Computed values

| Formula | Symmetry | Case | Theory | Magnetic moment per atom [μ_B/atom] | lab value |
|---|---|---|---|---|---|
| VNbO4 | I41md | spins ferromagnetic | r2SCAN meta-GGA | 0.33 | - |
| B20 manganese monosilicide | - | - | DFT (PBEsol) | 0.46 | saturation moment per atom = 0.2 μB (B20, spontaneous moment per Mn; helimagnetic in zero field) |
| orthorhombic BaSrFe$_4$Se$_6$ | Amm2 | ferromagnetic configuration | HSE06 hybrid DFT | 1.33 | - |
| orthorhombic RbFe$_2$Se$_3$ | Cmcm | lattice fixed to that of CsFe$_2$Se$_3$ | r2SCAN meta-GGA | 1.14 | - |
| hexagonal EuAgBi | P6$_3$/mmc | biaxially strained by +3% in the (0001) plane, cell otherwise fixed | DFT (PBE) | 2.34 | - |
| Mo3ReS5Se3 | P3m1, trigonal | ε_biax = -0.8% in the (0001) plane | PBE+D3(BJ) | 0.04 | - |
| AuPd2FeGe2 | Pnma | - | DFT (PBE) | 0.00 | - |
| hexagonal Eu$_5$Zn$_5$In | P$\bar{6}$m2 | - | PBE+U | 3.32 | - |